Computed values

| Formula | System | Method | Remark | Result |
|---|---|---|---|---|
| reactant complex of the gas-phase protolysis WOCl4 + (CH3)3CNH2 → WO((CH3)3CNH)Cl3 + HCl | S = 0 | ωB97X-D3(BJ) | - | H-Cl distance (bond that the reaction forms) 2.78 Å; H-Cl Mayer bond order (bond that the reaction forms) 0.00 |
| reactant adduct in the vapor-phase protolysis step ScCl3 + H2O2 → Sc(OOH)Cl2 + HCl | S = 0 | ωB97X-D3(BJ) | - | H-Cl distance (bond that the reaction forms) 2.30 Å; H-Cl Mayer bond order (bond that the reaction forms) 0.09 |
| the transition state of the gas-phase protolysis RhCl(PF3)2 + N2H4 → Rh(NH2NH)(PF3)2 + HCl | singlet path, step 1 of 2 | ωB97X-D3(BJ) | - | H-Cl distance (bond that the reaction forms) 2.07 Å; H-Cl Mayer bond order (bond that the reaction forms) 0.21 |
| gas-phase reaction HCl + cyclo[OSiH2OSiH2] → HOSiH2OSiH2Cl | second reactant: a molecular model of a siloxane ring of two Si; surface modeled: silica | ωB97X-D3(BJ) | - | H-Cl distance (reacting bond in the first reactant) 1.28 Å; H-Cl Mayer bond order (reacting bond in the first reactant) 0.99; Si-O distance (reacting bond in the second reactant) 1.68 Å; Si-O Mayer bond order (reacting bond in the second reactant) 1.06; Hirshfeld charge on the Si at the reaction site in the second reactant 0.5 e |
| reactant adduct in the vapor-phase protolysis step AlCl3 + HI → AlCl2I + HCl | S = 0 | ωB97X-D3(BJ) | - | H-Cl distance (bond that the reaction forms) 3.81 Å; H-Cl Mayer bond order (bond that the reaction forms) 0.00 |
| saddle point for the gas-phase SiCl4 + CH3CH(CH3)OH → SiCl3OCH(CH3)2 + HCl protonolysis reaction | reaction path with 2S+1 = 1 | ωB97X-D3(BJ) | - | H-Cl distance (forming bond) 1.69 Å; H-Cl Mayer bond order (forming bond) 0.39 |
| transition structure for the gas-phase conversion of SiCl(CH3)3 and C6H5OH into Si(CH3)3(OC6H5) and HCl | singlet path; second reactant: a molecular model of a phenolic hydroxyl; surface modeled: an oxidised carbon mask, or a resist | ωB97X-D3(BJ) | - | H-Cl distance (forming bond) 1.95 Å; H-Cl Mayer bond order (forming bond) 0.18 |
| transition structure for the gas-phase conversion of SiCl3(CH2CH2CH3) and SiH3OH into SiCl2(OSiH3)(CH2CH2CH3) and HCl | singlet path; second reactant: a molecular model of a lone silanol, in its smallest model; surface modeled: silica | ωB97X-D3(BJ) | - | H-Cl distance (forming bond) 1.76 Å; H-Cl Mayer bond order (forming bond) 0.34 |
| the transition state of the gas-phase addition WO2Cl2 + HCl → WO(OH)Cl3 | singlet path | ωB97X-D3(BJ) | - | H-Cl distance (breaking bond) 1.56 Å; H-Cl Mayer bond order (breaking bond) 0.50; W-Cl distance (forming bond) 2.75 Å; W-Cl Mayer bond order (forming bond) 0.44; H-O distance (forming bond) 1.23 Å; H-O Mayer bond order (forming bond) 0.41 |
| RuOF4 + HCl → Ru(OH)ClF4 addition transition state in the gas phase | on the triplet surface | ωB97X-D3(BJ) | spin-contaminated | H-Cl distance (breaking bond) 1.47 Å; H-Cl Mayer bond order (breaking bond) 0.61; Ru-Cl distance (forming bond) 2.43 Å; Ru-Cl Mayer bond order (forming bond) 0.69; H-O distance (forming bond) 1.38 Å; H-O Mayer bond order (forming bond) 0.29 |
| transition structure for the gas-phase conversion of SiCl3(CH2CH2CH3) and HOSiH2OSiH2OH into SiCl2(CH2CH2CH3)(OSiH2OSiH2OH) and HCl | singlet path; second reactant: a molecular model of a pair of neighbouring silanols; surface modeled: silica | ωB97X-D3(BJ) | - | H-Cl distance (forming bond) 1.91 Å; H-Cl Mayer bond order (forming bond) 0.24 |
| complex formed between MoOCl4 and HOSiH2OSiH2OH in the gas phase before they react to yield MoO(OSiH2OSiH2OH)Cl3 and HCl | singlet; path: proton relay through the neighboring OH; second reactant: a molecular model of a pair of neighbouring silanols; surface modeled: silica | ωB97X-D3(BJ) | - | H-Cl distance (bond that the reaction forms) 2.36 Å; H-Cl Mayer bond order (bond that the reaction forms) 0.07; H-O distance (bond that the reaction forms) 2.64 Å; H-O Mayer bond order (bond that the reaction forms) 0.00 |
| the reactant complex of the gas-phase protolysis WCl5 + HN(CH3)2 → W(N(CH3)2)Cl4 + HCl | doublet | ωB97X-D3(BJ) | - | H-Cl distance (bond that the reaction forms) 2.56 Å; H-Cl Mayer bond order (bond that the reaction forms) 0.00 |
| encounter complex of RhCl(CO)2 and (CH3)2NNH2 in the gas-phase protolysis yielding Rh(CH3N(CH3)NH)(CO)2 and HCl | S = 0 | ωB97X-D3(BJ) | - | H-Cl distance (bond that the reaction forms) 2.34 Å; H-Cl Mayer bond order (bond that the reaction forms) 0.08 |
| the reactant complex of the gas-phase protolysis TaCl5 + HCOOH → Ta(HCOO)Cl4 + HCl | singlet | ωB97X-D3(BJ) | - | H-Cl distance (bond that the reaction forms) 2.08 Å; H-Cl Mayer bond order (bond that the reaction forms) 0.14 |
| reactant complex of the gas-phase protolysis CuCl + (CH3)3CNH2 → Cu((CH3)3CNH) + HCl | S = 0 | ωB97X-D3(BJ) | - | H-Cl distance (bond that the reaction forms) 4.50 Å; H-Cl Mayer bond order (bond that the reaction forms) 0.00 |
| the reactant complex of the gas-phase silylation AlCl3 + SiH2Cl2 → Al(SiHCl2)Cl2 + HCl | singlet | ωB97X-D3(BJ) | - | H-Cl distance (bond that the reaction forms) 3.10 Å; H-Cl Mayer bond order (bond that the reaction forms) 0.00 |
| saddle point for the gas-phase MoCl4 + HCOOH → Mo(HCOO)Cl3 + HCl protonolysis reaction | on the triplet surface | ωB97X-D3(BJ) | - | H-Cl distance (forming bond) 1.29 Å; H-Cl Mayer bond order (forming bond) 0.92 |
| first-order saddle point on the gas-phase potential energy surface for SiCl3(CH2CH2CH3) + Si(OH)(OSiH3)3 → Si(OSiH3)3(OSiCl2(CH2CH2CH3)) + HCl | singlet path; second reactant: a molecular model of a lone silanol; surface modeled: silica | ωB97X-D3(BJ) | - | H-Cl distance (forming bond) 1.76 Å; H-Cl Mayer bond order (forming bond) 0.33 |
| reactant adduct in the vapor-phase protolysis step TaCl5 + H2O2 → Ta(OOH)Cl4 + HCl | S = 0 | ωB97X-D3(BJ) | - | H-Cl distance (bond that the reaction forms) 2.28 Å; H-Cl Mayer bond order (bond that the reaction forms) 0.07 |
| gas-phase reaction HfCl4 + Si(OOH)(OSiH3)3 → Hf(OOSi(OSiH3)3)Cl3 + HCl | second reactant: a molecular model of a hydroperoxide; surface modeled: silica | ωB97X-D3(BJ) | - | H-Cl distance (new bond in the second product) 1.28 Å; H-Cl Mayer bond order (new bond in the second product) 0.99 |
| transition state of the gas-phase reaction HfCpCl3 + C6H5OH → Hf(OC6H5)CpCl2 + HCl | singlet path; second reactant: a molecular model of a phenolic hydroxyl; surface modeled: an oxidised carbon mask, or a resist | ωB97X-D3(BJ) | - | H-Cl distance (forming bond) 1.38 Å; H-Cl Mayer bond order (forming bond) 0.76 |
| the product complex of the gas-phase protolysis WCl5 + N2H4 → W(NH2NH)Cl4 + HCl | doublet | ωB97X-D3(BJ) | - | H-Cl distance (bond that the reaction forms) 1.31 Å; H-Cl Mayer bond order (bond that the reaction forms) 0.92 |
| reactant adduct in the vapor-phase protolysis step RhCl(CO)2 + H2O2 → Rh(OOH)(CO)2 + HCl | S = 0 | ωB97X-D3(BJ) | - | H-Cl distance (bond that the reaction forms) 2.13 Å; H-Cl Mayer bond order (bond that the reaction forms) 0.13 |